Q: What does HISS give for AgAuSr in No. 2?
A: The theoretical bandgap is 0.00 eV.